DFT (r2SCAN) gives LiSrInF6 [P312] a field gradient Vzz (Li) of -0.056 ×10²¹ V/m², a field gradient's asymmetry (Li) of 0.00, a quadrupole coupling size (Li) of 0.054 MHz, a highest NQR line (Li) of 0.027 MHz, a field gradient Vzz (Sr) of -2.85 ×10²¹ V/m² and a field gradient's asymmetry (Sr) of 0.00.

r2SCAN+rVV10 gives PbRb$_{2}$HBr$_{5}$ [Cmc2$_{1}$, #36] a nearest neighbours (H–Br) of 1.45 Å, a nearest neighbours (Pb–Br) of 2.95 Å and a nearest neighbours (Rb–Br) of 3.31 Å.

DFT (r2SCAN) predicts that BiGa2AlS6 [C2/c] has a calculated band gap of 1.86 eV.

DFT (r2SCAN) predicts that Ga$_{2}$ZnIr$_{3}$ [P4/mmm, #123] has an interband ε2 (3 eV) of 13 and an interband ε2 (5 eV) of 6.5.

DFT (r2SCAN) predicts that AlCuBa$_{2}$F$_{9}$ [P2$_{1}$, #4] has an energy above hull of 18 meV/atom, a cohesive energy of 5.08 eV/atom and a density of 4.91 g/cm³.

r2SCAN+U predicts that ScCeNa$_{2}$Cl$_{8}$ [P2/m, #10] has a quadrupole coupling size (Sc) of 15.8 MHz and a highest NQR line (Sc) of 3.37 MHz.

DFT (r2SCAN) gives Au$_{2}$BaO$_{4}$ [I4$_{1}$/a, #88] a nearest neighbours (Au–O) of 2.01 Å and a nearest neighbours (Ba–O) of 2.76 Å.

DFT (r2SCAN) gives AlPt$_{12}$Zr$_{3}$ [P4/mmm, #123] an interband ε2 (0.5 eV) of 24, an interband ε2 (0.75 eV) of 18, an interband ε2 (1 eV) of 16, an interband ε2 (1.25 eV) of 22, an interband ε2 (1.5 eV) of 31 and an interband ε2 (2 eV) of 37.